Formula & Symmetry & Case & Method & Remark & Result \\
\hline
TiHf$_2$NbO$_8$ (titanium hafnium niobium oxide) & Cm, monoclinic & -2.4% uniaxial strain parallel to [001] & DFT (PBEsol) & - & mean atomic volume 12.9 Å³ per atom \\
Y$_2$Pt$_4$In$_3$ intermetallic & P$\bar{3}$m1, trigonal & at the lattice parameters of Y$_2$Co$_4$In$_3$ & r2SCAN meta-GGA & - & average DOS within approximately ±0.2 eV of the Fermi level 0.374 states/eV per atom \\
As3 Cs4 In4 P1 & P1, triclinic & - & DFT (PBEsol) & doubtful & hole effective mass (harmonic mean over directions) 1.381 m_0 \\
MnAl2 & P4/mmm & - & PET-OMat-S (machine-learned potential) & - & K$_0$ 95 GPa \\
SrTiF$_6$ (strontium titanium fluoride) & R$\bar{3}$m, rhombohedral & - & DFT-LDA & - & mean atomic volume 11.9 Å³ per atom \\
Ga1 In1 S1 Te1 & Pm, monoclinic & Pm ordering, 100% unlike pairs & GW (G0W0@PBEsol) & - & theoretical energy band gap 0.91 eV \\
ordered Al$_{0.8}$Ga$_{0.2}$N & I$\bar{4}$m2, tetragonal & - & DFT (PBEsol) & - & K$_0$ 199 GPa \\
FeAu$_9$Cu$_2$ intermetallic & P4/mmm, tetragonal & - & r2SCAN meta-GGA & - & average DOS within approximately ±0.4 eV of the Fermi level 0.395 states/eV per atom; spin polarisation near the Fermi level -38.22 %; largest local magnetic moment (spin contribution) 3.217 μB \\
Ga1 S1 Se1 & P1, triclinic & - & r2SCAN meta-GGA & - & polycrystalline shear modulus in the Voigt-Reuss-Hill approximation 15.81 GPa; modulus of elasticity (Hill average) 39.03 GPa; isotropic Poisson ratio (VRH) 0.234; polycrystalline longitudinal sound velocity 3.331 km s⁻¹; transverse wave speed c$_T$ in a polycrystalline solid 1.963 km s⁻¹ \\
Ni2PdAuSn2 & P4/nmm & - & HSE06 hybrid DFT & doubtful: it includes the strain energy of another functional's geometry & formation energy -0.21 eV per atom \\
W$_3$Sn intermetallic & Pm$\bar{3}$n, cubic & - & r2SCAN meta-GGA & - & D$_{calc}$ 16.61 g/cm^3; avg. NN distance r$_{NN}$ 2.634 Å; lattice parameter a 5.118 Å; average distance from the Sn site to its 12 nearest neighbors 2.861 Å \\
Hf1 S6 Se2 Sn3 & C2, monoclinic & at the lattice parameters of TiSn$_3$S$_6$Se$_2$ & HSE06 hybrid DFT & - & theoretical smallest direct gap 0.898 eV \\
C1 Fe2 Sn1 W1 & P4/mmm, tetragonal & (001) biaxial strain, ε = -1% & HSE06 hybrid DFT & - & net spin moment 0.80 μ_B/atom \\
Re1 S1 Te1 & F$\bar{4}$3m, cubic & +3% uniaxial strain parallel to [110] & SCAN0 & - & theoretical energy band gap 1.02 eV \\
CoAlGe & Pnma & - & r2SCAN meta-GGA & - & formation energy -0.26 eV per atom \\
C1 Ge1 La1 Zn2 & Cmcm, orthorhombic & - & WC & - & average DOS within approximately ±0.2 eV of the Fermi level 0.418 states/eV per atom \\
CoAu4Ni2Cu & P4mm & - & PET-OMat-S (machine-learned potential) & without LO-TO splitting & highest optical phonon frequency at Γ 213 cm-1 \\
SiSe & Imma & - & r²SCAN+D3(BJ) & - & lattice parameter a 3.497 Å; cell length b 3.956 Å; length of lattice vector c 15.13 Å; D$_{calc}$ 3.397 g/cm^3; avg. NN distance r$_{NN}$ 2.295 Å \\
ScCuF$_6$ (scandium copper fluoride) & R$\bar{3}$m, rhombohedral & - & DFT (PBEsol) & - & largest local magnetic moment (spin contribution) 1.054 μB \\
Ba$_2$SnTe$_3$ (barium tin telluride) & C2/c, monoclinic & pressure: 4.5 GPa & DFT (PBEsol) & - & mean atomic volume 35.0 Å³ per atom \\
ordered Cd$_{0.125}$Zn$_{0.875}$Te & R3m, rhombohedral & - & Stillinger-Weber (force field) & - & mean atomic volume 29.0 Å³ per atom \\
Cu2 Ge5 Si1 Sr2 & Amm2, orthorhombic & - & r2SCAN meta-GGA & - & formation energy -0.34 eV per atom \\
hcp Ni & P63/mmc & - & DFT-LDA & doubtful & Fermi-surface average of v$_F$ 1.987 10⁵ m/s \\
Nb1 Ni4 Ru2 Si10 W1 & C2, monoclinic & pressure: 4.5 GPa & M11-L & - & average DOS within approximately ±0.4 eV of the Fermi level 0.226 states/eV per atom \\